Within VASP (r²SCAN), InP with 9×10¹⁴ cm⁻³ Cd at +0.53% strain (remark: the next with an even envelope) is found to have an energy splitting to the next level of 24.9 meV.
Ge-doped GaAs (1.1×10¹⁵ cm⁻³) under +0.3% strain was studied in VASP (r²SCAN) (remark: the next with an even envelope), where its energy splitting to the next level equals 12.3 meV.
Within VASP (PBEsol), Si doped with 1×10¹⁴ cm⁻³ Al under +0.33% strain (remark: the next with an even envelope) is found to have an energy splitting to the next level of 22.2 meV.
Within VASP (r²SCAN), Mg-doped GaP (4×10¹⁶ cm⁻³) under −0.4% strain (remark: the next with an even envelope) is found to have an energy splitting to the next level of 16.0 meV.